Calculated properties

formula, system, functional, remark, longitudinal acoustic velocity along c (open circuit) [km/s]
wurtzite GaN:Be (6.25% of cation sites) with compensating N vacancies (2.08% of N sites), "stress-free, one quasi-random Ga45Be3N47 cell", r2SCAN+rVV10, not checked against measurements, 8.11
wurtzite-structure AlN containing 8.33 at.% magnesium and 8.33 at.% germanium relative to total cations, "stress-free, one quasi-random Al40Mg4Ge4N48 cell", HSE06, -, 10.47
wurtzite Al0.75Sc0.25N with Si on 12.5% of the cation sites and compensating vacancies on 4.17% of the cation sites, "stress-free, one quasi-random Al28Sc12Si6N48 cell", LDA, -, 9.09
wurtzite ZnO with Hf on 2.08% of the cation sites and compensating vacancies on 2.08% of the cation sites, "stress-free, one quasi-random Zn46HfO48 cell", LDA, not checked against measurements, 6.15
boron-doped wurtzite Al0.67Sc0.33N (16.7% of cation sites), "(0001) film at 0% biaxial strain, one quasi-random Al24Sc16B8N48 cell", LDA, not checked against measurements, 8.30
wurtzite-structure GaN containing 4.17 at.% lithium and 8.33 at.% silicon relative to total cations, "stress-free, one quasi-random Ga42Si4Li2N48 cell", r²SCAN, not checked against measurements, 8.28
wurtzite-structure AlN containing 16.7 at.% calcium and 16.7 at.% hafnium relative to total cations, "stress-free, one quasi-random Al32Ca8Hf8N48 cell", r²SCAN, -, 7.26
wurtzite-structure AlN containing 8.33 at.% calcium and 8.33 at.% titanium relative to total cations, "(0001) film at -1% biaxial strain, one quasi-random Al40Ca4Ti4N48 cell", r2SCAN+rVV10, not checked against measurements, 10.13
wurtzite GaN with Sb on 25% of the cation sites, "stress-free, one quasi-random Ga36Sb12N48 cell", r²SCAN, not checked against measurements, 6.64
scandium-doped wurtzite GaN (33.3% of cation sites), "(0001) film at +1% biaxial strain, one quasi-random Ga32Sc16N48 cell", r²SCAN, not checked against measurements, 6.97
wurtzite Al0.67Sc0.33N with La on 12.5% of the cation sites, "stress-free, one quasi-random Al26Sc16La6N48 cell", PBEsol, -, 7.47
wurtzite-structure Al0.75Sc0.25N containing 2.08 at.% magnesium and 2.08 at.% hafnium relative to total cations, "stress-free, one quasi-random Al34Sc12HfMgN48 cell", HSE06, -, 9.00
C/O co-substituted wurtzite-type Al0.75Sc0.25N with anion fractions x_C = 4.17% and x_O = 4.17%, "stress-free, one quasi-random Al36Sc12C2N44O2 cell", HSE06, -, 9.19
wurtzite-structure GaN containing 8.33 at.% calcium and 8.33 at.% hafnium relative to total cations, "(0001) film at 0% biaxial strain, one quasi-random Ga40Ca4Hf4N48 cell", LDA, not checked against measurements, 7.01
wurtzite-structure AlN containing 4.17 at.% calcium and 4.17 at.% zirconium relative to total cations, "stress-free, one quasi-random Al44Ca2Zr2N48 cell", PBEsol, -, 9.93
wurtzite AlN with Si on 8.33% of the cation sites and C on 8.33% of the anion sites, "stress-free, one quasi-random Al44Si4C4N44 cell", r2SCAN+rVV10, -, 11.19
yttrium-doped wurtzite Al0.67Sc0.33N (16.7% of cation sites), "(0001) film at 0% biaxial strain, one quasi-random Al24Sc16Y8N48 cell", LDA, not checked against measurements, 7.61
wurtzite-structure AlN containing 16.7 at.% calcium and 16.7 at.% germanium relative to total cations, "stress-free, one quasi-random Al32Ca8Ge8N48 cell", HSE06, -, 9.13
wurtzite Al0.83Sc0.17N with Ga on 8.33% of the cation sites, "stress-free, one quasi-random Al36Sc8Ga4N48 cell", PBEsol, -, 9.24
wurtzite AlN with Y on 8.33% of the cation sites, "(0001) film at +3% biaxial strain, one quasi-random Al44Y4N48 cell", PBEsol, not checked against measurements, 9.24
wurtzite-structure AlN containing 8.33 at.% zinc and 8.33 at.% hafnium relative to total cations, "(0001) film at -2% biaxial strain, one quasi-random Al40Zn4Hf4N48 cell", r2SCAN+rVV10, not checked against measurements, 9.42
wurtzite-structure GaN containing 8.33 at.% magnesium and 8.33 at.% zirconium relative to total cations, "(0001) film at 0% biaxial strain, one quasi-random Ga40Mg4Zr4N48 cell", r²SCAN, not checked against measurements, 7.60
wurtzite ZnO with La on 12.5% of the cation sites and compensating vacancies on 6.25% of the cation sites, "stress-free, one quasi-random Zn39La6O48 cell", r²SCAN, not checked against measurements, 5.62
wurtzite-structure AlN containing 16.7 at.% zinc and 16.7 at.% germanium relative to total cations, "stress-free, one quasi-random Al32Zn8Ge8N48 cell", r2SCAN+rVV10, -, 9.63